DFT results

With DFT (r2SCAN), we obtain for Ti2Fe2H (Pmma) a largest site-resolved magnetic moment of 2.07 μ_B, a magnetisation μ<sub>0M</sub> of 0.32 T, an absolute spin polarisation at the Fermi level of 4 % and an E(lowest non-FM order) − E(FM) of 27 meV per magnetic atom.